Simulation summary

crystal; system; method; remark; ⟨l⟩ along the easiest endless path [Å]
single C atom inserted into amorphous Al60Ti40; mean over cells; r2SCAN on a learned potential's geometries; a learned potential made the glass; 1.6